Computed values

- α-cristobalite SiO2(101) surface with 4.9 single silanol groups per nm², band of the antisymmetric Si-O stretch of O bonded to two Si (one mode per cell) at the reacting site after the step O-SiMe3* + SiH2(NEt2)2 → O-SiH2(NEt2)* + SiMe3(NEt2) (earlier: SiMe3(NMe2) binds at O-H and loses NMe2 as HNMe2), 1.6 nm² cell: rev-vdW-DF2 (remark: not checked against measurements; the product may have lower forms) surface-normal component of the infrared intensity per cell 170 km/mol